Simulation summary

formula; symmetry; case; theory; result
tetragonal HfAl4; P4/nmm; no spin; r²SCAN; "density 5.41 g/cm3; cohesive energy 4.42 eV/atom; DOS at the Fermi level 0.305 per eV per atom"
trigonal Cr2SnTe5; P3; -; r2SCAN+rVV10; "density 6.46 g/cm3; formation energy ΔE_cp relative to the most competing phases 26 meV/atom; cohesive energy 3.27 eV/atom; DOS at the Fermi level 0.30 per eV per atom"
orthorhombic Ca3RuO5; Pbcm; -; r²SCAN; "density 4.12 g/cm3; formation energy ΔE_cp relative to the most competing phases 146 meV/atom; cohesive energy 5.41 eV/atom"
triclinic Fe3CrMo2O12; P-1; -; r2SCAN+U; "density 4.75 g/cm3; formation energy ΔE_cp relative to the most competing phases 58 meV/atom"
orthorhombic Ni2PdO4; Cmmm; -; r2SCAN+U; "density 6.40 g/cm3; formation energy ΔE_cp relative to the most competing phases 13 meV/atom"
tetragonal Cr6B; P42/nmc; -; r²SCAN; "density 6.63 g/cm3; formation energy ΔE_cp relative to the most competing phases 17 meV/atom; cohesive energy 3.98 eV/atom; DOS at the Fermi level 0.24 per eV per atom"
monoclinic Hf7Si; P21/m; -; r²SCAN; "density 12.56 g/cm3; formation energy ΔE_cp relative to the most competing phases 60 meV/atom; cohesive energy 6.39 eV/atom; DOS at the Fermi level 0.50 per eV per atom"
tetragonal Mo3Be4B4; I4/mmm; -; r²SCAN; "density 6.25 g/cm3; formation energy ΔE_cp relative to the most competing phases 37 meV/atom; cohesive energy 5.49 eV/atom; DOS at the Fermi level 0.31 per eV per atom"
Ti2Pt3Ag; Pmma; -; r²SCAN; "density 13.86 g/cm3; formation energy ΔE_cp relative to the most competing phases 90 meV/atom; cohesive energy 5.64 eV/atom; DOS at the Fermi level 0.57 per eV per atom"
BaCoInO4; P21/c; -; r2SCAN+U; "density 6.77 g/cm3; formation energy ΔE_cp relative to the most competing phases 64 meV/atom"
YScVO4; Pnma; -; r2SCAN+U; "density 5.15 g/cm3; formation energy ΔE_cp relative to the most competing phases 64 meV/atom"
monoclinic Y2ZnRuO6; P21/c; -; r²SCAN; "density 6.32 g/cm3; formation energy ΔE_cp relative to the most competing phases 61 meV/atom; cohesive energy 5.90 eV/atom"
MnAl3Ge; P-1; -; r²SCAN; "density 4.55 g/cm3; formation energy ΔE_cp relative to the most competing phases 135 meV/atom; cohesive energy 3.62 eV/atom; DOS at the Fermi level 0.38 per eV per atom"
Cs7KTl4Mn4Br12Cl12; Cm; -; r2SCAN+rVV10; "density 4.41 g/cm3; formation energy ΔE_cp relative to the most competing phases 52 meV/atom; cohesive energy 3.19 eV/atom"
MgZnGa2O5; C2/m; no spin; r2SCAN+U; density 5.55 g/cm3
AgSn4As3; P-43m; -; r2SCAN+rVV10; "density 5.56 g/cm3; formation energy ΔE_cp relative to the most competing phases 140 meV/atom; cohesive energy 3.21 eV/atom; DOS at the Fermi level 0.05 per eV per atom"